Calculated properties

With rev-vdW-DF2, we obtain for Sn2SSe (Pmn21) a formation energy of -0.53 eV/atom.

Calculations on ZnCdSe2 (P3m1) with PET-OMat-S (machine-learned potential) yield a formation energy of -0.64 eV/atom.

Calculations on sulvanite-type TaCu3S4 with PBEsol yield a formation energy of -0.63 eV/atom.

Calculations on Hg4S3Te (I-42m) (atomic ordering with I-42m symmetry) with LDA yield a formation energy of -0.23 eV/atom.